{"compound": "In3Sc2YN6", "space_group": "Cm, No. 8", "system": "neutral nitrogen-site vacancy (next to 3 In, 2 Sc and 1 Y), 24-atom cell", "method": "TPSS", "computed widest band gap in the vicinity of the Fermi level [eV]": 0.599, "computed energy gap between occupied and unoccupied states [eV]": 0.000}
{"compound": "α-Ga2O3", "space_group": "R-3c, No. 167", "system": "hafnium dopant on a gallium site, 25% Hf", "method": "DD-RSH-CAM", "remark": "doubtful: a hybrid seldom loses a moment, so this one has probably kept a false state from its start", "computed widest band gap in the vicinity of the Fermi level [eV]": 3.826, "computed energy gap between occupied and unoccupied states [eV]": 0.000, "total spin moment per cell [μB]": 0.111, "maximum atom-resolved spin moment [μB]": 0.044, "measured": "undoped Ga2O3 (α, corundum, R-3c): band gap = 5.1 eV"}
{"compound": "PtCoF6", "space_group": "P-31c, No. 163", "system": "neutral platinum-site vacancy, 48-atom cell", "method": "B3LYP", "computed widest band gap in the vicinity of the Fermi level [eV]": 2.278, "computed energy gap between occupied and unoccupied states [eV]": 0.822, "total spin moment per cell [μB]": 22, "maximum atom-resolved spin moment [μB]": 2.987}
{"compound": "Ga4PAsSb2", "space_group": "Cm", "system": "Si substituting for P (site 1 of 2), 1 in 4", "method": "HSE06", "computed widest band gap in the vicinity of the Fermi level [eV]": 0.764, "computed energy gap between occupied and unoccupied states [eV]": 0.000}
{"compound": "InNaK2P2", "space_group": "C2/c, No. 15", "system": "neutral hydrogen interstitial, 24-atom cell", "method": "HSE06", "computed widest band gap in the vicinity of the Fermi level [eV]": 1.717, "computed energy gap between occupied and unoccupied states [eV]": 0.000}
{"compound": "Zn6MgO7", "space_group": "I-4m2, No. 119", "system": "iron dopant on a zinc site (site 3 of 3), 8.33% Fe", "method": "DD-RSH-CAM", "remark": "doubtful", "computed widest band gap in the vicinity of the Fermi level [eV]": 1.971}
{"compound": "Sn3Pb5SSe7", "space_group": "Pm, No. 6", "system": "neutral tin interstitial, 32-atom cell", "method": "HSE06", "computed widest band gap in the vicinity of the Fermi level [eV]": 0.638, "computed energy gap between occupied and unoccupied states [eV]": 0.000}
{"compound": "MgPd3O6", "space_group": "Cmmm", "system": "Ir substituting for Pd (6-fold site), 1 in 12", "method": "PBE0", "computed widest band gap in the vicinity of the Fermi level [eV]": 1.889, "computed energy gap between occupied and unoccupied states [eV]": 1.889, "total spin moment per cell [μB]": 1, "maximum atom-resolved spin moment [μB]": 0.712}